DFT results

Ru4GeSi (space group P-6m2), under 6 GPa pressure; LDA; volume: 12.8 Å³ per atom